Calculated properties

- ZrPt2Si2 (I4/mmm): PET-OMAD-S (machine-learned potential) Voigt–Reuss–Hill shear modulus 55.45 GPa, Hill Young's modulus EH 151.4 GPa, elastic stiffness constant C11 245.4 GPa, elastic stiffness constant C12 130.8 GPa, elastic stiffness constant C13 162.3 GPa, elastic stiffness constant C33 310.4 GPa